Calculated properties

tetragonal F<sub>12</sub>NiP<sub>2</sub> [I-42d] | DFT-r2SCAN | maximum site-projected spin moment 1.820 Bohr magnetons
O3-potassium chromium disulfide, (0001) plane strained biaxially by -3.6%, remaining dimensions unchanged | DFT-PBEsol | maximum site-projected spin moment 2.684 Bohr magnetons | strain energy E<sub>s</sub> 28.52 meV per atom | ⟨σ<sub>∥</sub>⟩ (tension positive) -6.603 GPa [experiment: unstrained KCrS2 (R-3m): ordered moment 3.04 μB (for Cr, powder neutron diffraction)]
tetragonal Al<sub>8</sub>Fe<sub>4</sub>Y [I4/mmm] | DFT-PBE | maximum site-projected spin moment 1.470 Bohr magnetons
C<sub>2</sub>CoN<sub>2</sub>S<sub>2</sub>, freestanding sheet | HSE03 | maximum site-projected spin moment 0.902 Bohr magnetons
monoclinic Cu<sub>3</sub>O<sub>4</sub>Ti [P2/m] | DFT-r2SCAN | maximum site-projected spin moment 0.616 Bohr magnetons
rhombohedral Al<sub>3</sub>O<sub>6</sub>V [R3], biaxially strained by -2% in the (0001) plane | DFT-PBE | maximum site-projected spin moment 1.815 Bohr magnetons | ⟨σ<sub>∥</sub>⟩ (tension positive) -10.29 GPa
VSe2, sheet | DFT-PBE (remark: doubtful) | maximum site-projected spin moment 0.762 Bohr magnetons
Fe2CoPd5 [P4/mmm] | DFT-PBEsol | maximum site-projected spin moment 3.189 Bohr magnetons
Li2MnN2 [P-3m1], +1.5% uniaxial strain along [1-100] | optB86b-vdW+U | maximum site-projected spin moment 3.319 Bohr magnetons
cubic CoFe<sub>6</sub>Si<sub>6</sub>Zr<sub>4</sub> [Im-3m] | DFT-PBE | maximum site-projected spin moment 0.970 Bohr magnetons
tetragonal CuGdInO<sub>4</sub> [I4mm], under 6 GPa pressure | LAK | maximum site-projected spin moment 6.696 Bohr magnetons
triclinic CrFe<sub>2</sub>O<sub>8</sub>Si<sub>2</sub> [P-1] | DFT-r2SCAN | maximum site-projected spin moment 4.030 Bohr magnetons